1. CuAl2 (space group I4/mcm), free-standing 4.8 nm thick (110) film, 45 atomic layers, both faces Al-terminated and cut 1.35 Å above the next Al layer, 300 K, current along [001]: PBEsol on rescaled r2SCAN geometries (remark: not checked against measurements) ballistic conductance divided by width (G_b/W) 55.6 G₀/nm, area-specific ballistic conductance G_bal/A 0.894 ×10¹⁵ S/m², ballistic conductance per unit area relative to bulk 0.782, σ/σ_bulk in the constant relaxation time approximation with τ = τ_bulk 0.656
2. ScAl (space group Pm-3m), free-standing (110) slab, 1.19 nm thick,, 5 atomic layers, 300 K, current along [001]: PBEsol on rescaled r2SCAN geometries (remark: not checked against measurements) ballistic conductance divided by width (G_b/W) 6.46 G₀/nm, area-specific ballistic conductance G_bal/A 0.423 ×10¹⁵ S/m², ballistic conductance per unit area relative to bulk 1.14, σ/σ_bulk in the constant relaxation time approximation with τ = τ_bulk 1.00
3. MoSi2 (space group I4/mmm), free-standing (101) slab, 1.19 nm thick,, 12 atomic layers, both faces Si-terminated and cut 0.99 Å above the next Mo layer, with 7.4 Cl atoms/nm² adsorbed in an ordered layer on the top face, 300 K, current along [1-1-1]: RPBE on rescaled r2SCAN geometries (remark: not checked against measurements; the adsorbed atoms are so close that they probably repel and overlap) ballistic conductance divided by width (G_b/W) 3.45 G₀/nm, area-specific ballistic conductance G_bal/A 0.223 ×10¹⁵ S/m², ballistic conductance per unit area relative to bulk 1.54, σ/σ_bulk in the constant relaxation time approximation with τ = τ_bulk 0.848, ballistic conductance relative to the clean film along the same crystal direction 0.547
4. TaN (space group P-6m2), free-standing (11-20) slab, 2.94 nm thick,, 20 atomic layers, 300 K, current along [0001]: DFT-r2SCAN (remark: not checked against measurements; magnetic here, unlike the bulk, perhaps spuriously) ballistic conductance divided by width (G_b/W) 5.83 G₀/nm, area-specific ballistic conductance G_bal/A 0.154 ×10¹⁵ S/m², ballistic conductance per unit area relative to bulk 6.52, σ/σ_bulk in the constant relaxation time approximation with τ = τ_bulk 6.26, G↑/(G↑ + G↓) in the ballistic limit (↑ = majority spin) 52 %
5. TiSi2 (space group Fddd), free-standing 0.62 nm thick (010) film, with a the shortest axis and c the longest, 9 atomic layers, both faces Si-terminated and cut 0.72 Å above the next Ti layer, with 4.9 N atoms/nm² adsorbed in an ordered layer on the top face, 300 K, current along [10-1]: RPBE on rescaled r2SCAN geometries (remark: not checked against measurements; partly reconstructed from the ideal cut) ballistic conductance divided by width (G_b/W) 2.69 G₀/nm, area-specific ballistic conductance G_bal/A 0.334 ×10¹⁵ S/m², ballistic conductance per unit area relative to bulk 0.580, σ/σ_bulk in the constant relaxation time approximation with τ = τ_bulk 0.225, ballistic conductance relative to the clean film along the same crystal direction 0.738
6. Co (space group P63/mmc), free-standing (0001) slab, 0.79 nm thick,, 4 atomic layers, with 9.6 F atoms/nm² adsorbed in an ordered layer on the top face, 300 K, current along [11-20]: RPBE on rescaled PBEsol geometries (remark: not checked against measurements; a lower magnetic state may have been missed) ballistic conductance divided by width (G_b/W) 9.03 G₀/nm, area-specific ballistic conductance G_bal/A 0.862 ×10¹⁵ S/m², ballistic conductance per unit area relative to bulk 0.809, σ/σ_bulk in the constant relaxation time approximation with τ = τ_bulk 0.753, G↑/(G↑ + G↓) in the ballistic limit (↑ = majority spin) 46 %, ballistic conductance relative to the clean film along the same crystal direction 0.772
7. Ta2Si (space group I4/mcm), free-standing 0.78 nm thick (101) film, 12 atomic layers, both faces Ta-terminated and cut 0.34 Å above the next Si layer, 300 K, current along [010]: PBEsol + non-self-consistent spin-orbit coupling on rescaled r2SCAN geometries (remark: not checked against measurements) ballistic conductance divided by width (G_b/W) 2.89 G₀/nm, area-specific ballistic conductance G_bal/A 0.287 ×10¹⁵ S/m², ballistic conductance per unit area relative to bulk 1.12, σ/σ_bulk in the constant relaxation time approximation with τ = τ_bulk 0.568
8. TaC (space group Fm-3m), free-standing (110) slab, 1.11 nm thick,, 7 atomic layers, 300 K, current along [1-10]: DFT-r2SCAN (remark: not checked against measurements) ballistic conductance divided by width (G_b/W) 8.91 G₀/nm, area-specific ballistic conductance G_bal/A 0.625 ×10¹⁵ S/m², ballistic conductance per unit area relative to bulk 0.582, σ/σ_bulk in the constant relaxation time approximation with τ = τ_bulk 0.300